Calculated properties

DFT-PBE run on TaMoSe4, niobium on the tantalum site (NbTa) in a sheet, 16.7% Nb-doped (remark: doubtful) finished: density of states within about 0.4 eV of the Fermi energy = 0.515 states/eV per atom
LAK run on Ga3Al2As2Sb3 (R3m), Ge substituting for Ga (site 3 of 3), 16.7% Ge finished: calculated E_LUMO − E_HOMO = 0.000 eV
DFT-PBEsol run on VZn3 (Pm-3m), titanium on the vanadium site (Ti_V), 1-in-8 replacement finished: density of states within about 0.4 eV of the Fermi energy = 0.528 states/eV per atom
PBEsol+D3(BJ) run on Ga5P3As2 (Cm), neutral As vacancy (site 2 of 2), 30-atom cell (remark: doubtful) finished: total spin magnetic moment of the cell = 0.001 μB, max. atomic spin moment ms = 0.000 μB